Computed values

Calculations on an In atom (bonded to 5 O at 2.08 to 2.25 Å) in amorphous In-Zn oxide (In:Zn = 2:1) (defect-free, quenched sample 6) with r²SCAN (remark: such values missed their lab check, which had only other elements; a learned potential made the glass; the sign means little, as η is near 1) yield a ¹¹⁵In NMR quadrupolar coupling parameter C_Q of 221 MHz and an EFG asymmetry parameter η of 0.94. With HSE06 on r2SCAN geometries, we obtain for an In atom (bonded to 5 O; 3.75 Å from the defect) at interstitial H (charge -1; as a hydroxyl; nearest metals In at 2.5 Å, In at 2.6 Å, In at 2.6 Å, In at 2.8 Å and In at 2.9 Å) in amorphous In-Zn oxide (In:Zn = 5:1) (remark: such values missed their lab check, which had only other elements; a learned potential made the glass; it may ionize in a larger cell; metals trap two of the electrons, and in HSE06 such forms are almost never as stable as charge +1) a ¹¹⁵In NMR quadrupolar coupling parameter C_Q of -249 MHz. Calculations on an In atom (bonded to 6 O; 2.66 Å from the defect) at interstitial H (charge -1; as H on metal; nearest metals In at 1.8 Å, In at 1.9 Å, In at 2.7 Å, In at 3.0 Å and Zn at 3.2 Å) in amorphous In-Ga-Zn-O (In:Ga:Zn = 3:2:1) with LAK on r2SCAN geometries (remark: such values missed their lab check, which had only other elements; a learned potential made the glass; usually not the lowest form at this charge) yield a ¹¹⁵In NMR quadrupolar coupling parameter C_Q of 355 MHz. With r²SCAN, we obtain for an In atom (bonded to 5 O; 2.59 Å from the defect) at interstitial H (charge -1; as a hydroxyl; nearest metals In at 2.6 Å, Ga at 2.6 Å, In at 2.7 Å, Ga at 2.8 Å and In at 2.8 Å) in amorphous In-Ga-Zn oxide (In:Ga:Zn = 2:3:1) (remark: such values missed their lab check, which had only other elements; a learned potential made the glass; metals trap two of the electrons, and in HSE06 such forms are almost never as stable as charge +1; includes a lasting rearrangement of the glass) a ¹¹⁵In NMR quadrupolar coupling parameter C_Q of 381 MHz and an EFG asymmetry parameter η of 0.19. With HSE06 on r2SCAN geometries, we obtain for an In atom (bonded to 5 O at 2.07 to 2.20 Å) in amorphous In-Ga oxide (In:Ga = 2:1) (defect-free, quenched sample 6) (remark: such values missed their lab check, which had only other elements; a learned potential made the glass) a ¹¹⁵In NMR quadrupolar coupling parameter C_Q of 241 MHz. With HSE06 on r2SCAN geometries, we obtain for an In atom (with a share of the trapped electrons; neighbours O at 2.10, 2.13, 2.15 and 2.26 Å; nearest metal In at 2.67 Å; 4.56 Å from the defect) at interstitial H (charge -1; as a hydroxyl; nearest metals In at 2.6 Å, Zn at 2.6 Å, In at 2.6 Å, In at 2.9 Å and Zn at 2.9 Å) in In-Zn-O in the amorphous phase (In:Zn at. ratio 1:1) (remark: such values missed their lab check, which had only other elements; a learned potential made the glass; metals trap two of the electrons, and in HSE06 such forms are almost never as stable as charge +1; includes a lasting rearrangement of the glass; the sign means little, as η is near 1) a ¹¹⁵In NMR quadrupolar coupling parameter C_Q of 199 MHz and an EFG asymmetry parameter η of 0.88. With r²SCAN, we obtain for an In atom (bonded to 5 O; 2.26 Å from the defect) at an O vacancy with one H 3.6 Å away (charge -1; as H on metal; the missing O was bonded to 3 In and 1 Zn; the metals nearest to the vacant site are In at 1.7 Å, In at 2.0 Å, In at 2.3 Å, In at 3.5 Å and In at 3.9 Å) in amorphous In-Ga-Zn-O (In:Ga:Zn = 10:1:1) (remark: such values missed their lab check, which had only other elements; a learned potential made the glass; it may ionize in a larger cell; metals trap two of the electrons, and in HSE06 such forms are almost never as stable as charge +1) a ¹¹⁵In NMR quadrupolar coupling parameter C_Q of 295 MHz and an EFG asymmetry parameter η of 0.29. With LAK on r2SCAN geometries, we obtain for an In atom (bonded to 6 O; 3.57 Å from the defect) at an O vacancy holding two H (charge 0; as two H on metals; the missing O was bonded to 3 In and 1 Ga; nearest metals In at 2.1 Å, Ga at 2.2 Å, In at 2.3 Å, In at 2.4 Å and In at 3.3 Å) in amorphous In-Ga oxide (In:Ga = 3:1) (remark: such values missed their lab check, which had only other elements; a learned potential made the glass) a ¹¹⁵In NMR quadrupolar coupling parameter C_Q of 140 MHz. Calculations on an In atom (bonded to 5 O; to 6 O without the defect; 2.66 Å from the defect) at an O vacancy with one H 2.1 Å away (charge -1; as H on metal; the missing O was bonded to 2 In and 2 Zn; the metals nearest to the vacant site are In at 1.4 Å, Zn at 2.2 Å, Zn at 2.6 Å, Zn at 2.7 Å and In at 2.7 Å) in amorphous In-Ga-Zn oxide (In:Ga:Zn = 5:1:6) with HSE06 on r2SCAN geometries (remark: such values missed their lab check, which had only other elements; a learned potential made the glass; the structure isn't a minimum in HSE06; it may ionize in a larger cell; metals trap two of the electrons, and in HSE06 such forms are almost never as stable as charge +1; the sign means little, as η is near 1) yield a ¹¹⁵In NMR quadrupolar coupling parameter C_Q of -221 MHz. Calculations on an In atom (bonded to 5 O; 2.91 Å from the defect) at interstitial H (charge -1; as a hydroxyl; nearest metals Zn at 2.4 Å, In at 2.6 Å, Ga at 2.6 Å, In at 2.7 Å and In at 2.9 Å) in amorphous In-Ga-Zn-O (In:Ga:Zn = 3:1:1) with HSE06 on r2SCAN geometries (remark: such values missed their lab check, which had only other elements; a learned potential made the glass; metals trap two of the electrons, and in HSE06 such forms are almost never as stable as charge +1; includes a lasting rearrangement of the glass) yield a ¹¹⁵In NMR quadrupolar coupling parameter C_Q of 368 MHz. Calculations on an In atom (with a share of the trapped electrons; neighbours O at 2.10, 2.18, 2.21 and 2.39 Å; nearest metal In at 2.92 Å; 1.88 Å from the defect) at an O vacancy (charge 0; the missing O was bonded to 4 In; nearest metals In at 1.9 Å, In at 2.2 Å, In at 2.3 Å, In at 2.7 Å and In at 3.9 Å) in amorphous In-Ga-Zn-O (In:Ga:Zn = 4:1:1) with r²SCAN (remark: such values missed their lab check, which had only other elements; a learned potential made the glass; the sign means little, as η is near 1) yield a ¹¹⁵In NMR quadrupolar coupling parameter C_Q of 169 MHz and an EFG asymmetry parameter η of 0.95. With HSE06 on r2SCAN geometries, we obtain for an In atom (bonded to 6 O; 2.99 Å from the defect) at interstitial H (charge -1; as H on metal; nearest metals Ga at 1.5 Å, Ga at 1.7 Å, Ga at 2.9 Å, In at 3.0 Å and In at 3.3 Å) in In-Ga-O in the amorphous phase (In:Ga at. ratio 1:1) (remark: such values missed their lab check, which had only other elements; a learned potential made the glass; usually not the lowest form at this charge) a ¹¹⁵In NMR quadrupolar coupling parameter C_Q of -239 MHz.